Task: estimate the HSE06 (partly with r2SCAN force constants) + T-matrix and Boltzmann transport result for Ga on Si's site in 3C-SiC [F-43m] (charge -1, no free-carrier scattering, 1e20 defects/cm³) (remark: the same calculation in r2SCAN missed its lab check on dopants that give free carriers; the defect's scattering is probably a little low; may not be converged in the phonon mesh).
Answer: lattice thermal conductivity (LTC) at T = 200 K 385 W/m·K, lattice thermal conductivity (LTC) at T = 400 K 202 W/m·K and lattice thermal conductivity (LTC) at T = 600 K 142 W/m·K